First-principles data

r²SCAN gives Zn on Ga's site in wurtzite GaN (P63mc) (charge -1) (remark: such values missed their lab check, which had only other elements) an initial-state Ga 2p core-level binding-energy shift relative to the perfect crystal, averaged over 11 atoms 3.2 Å from the defect center of -0.48 eV.